| Crystal | Symmetry | System | Functional | Result |
|---|---|---|---|---|
| K₄Cu₄SeS₃ | Imm2, no. 44 | - | HSE06 | longest center-to-vertex distance in the Cu coordination polyhedron 2.430 Å |
| RhCuTe4 | P2/m | +0.8% uniaxial strain along [100] | r2SCAN | longest center-to-vertex distance in the Cu coordination polyhedron 3.112 Å; mean ε_trans -0.095 % |
| Li₅AgCu₄ | Cmmm, no. 65 | -0.75% strain applied along the [100] axis | r2SCAN | longest center-to-vertex distance in the Cu coordination polyhedron 2.645 Å; mean ε_trans 0.201 % |
| CuF₃ | C2/m, no. 12 | - | r²SCAN+D3(BJ) | longest center-to-vertex distance in the Cu coordination polyhedron 1.897 Å |